Q: What does LDA give for TiO2 crystallized in the anatase phase ((001) film at -2% biaxial strain, space group I41/amd, the ideal anatase cell's axes a ≤ b) (remark: the same calculation in r2SCAN+rVV10 missed its lab check; r2SCAN+rVV10 missed a lab check of how strain shifts anatase's soft mode)?
A: The soft-mode frequency along a is 261 cm-1, the soft-mode frequency along b is 261 cm-1, the soft-mode frequency along c is 342 cm-1, the soft-mode share of the ionic permittivity along a is 0.59, the soft-mode share of the ionic permittivity along b is 0.59 and the soft-mode share of the ionic permittivity along c is 1.

Q: What does LDA give for rutile TiO2 with 4 Al_Ti and 2 V_O per 12-f.u. cell (lowest arrangement found, stress-free, space group Pmma, the ideal rutile cell's axes a ≤ b) (remark: the same calculation in r2SCAN+rVV10 missed its lab check; undoped rutile TiO2 comes out much too soft)?
A: The soft-mode frequency along a is 132 cm-1, the soft-mode frequency along b is 132 cm-1, the soft-mode frequency along c is 174 cm-1, the soft-mode share of the ionic permittivity along a is 0.10, the soft-mode share of the ionic permittivity along b is 0.10 and the soft-mode share of the ionic permittivity along c is 0.33.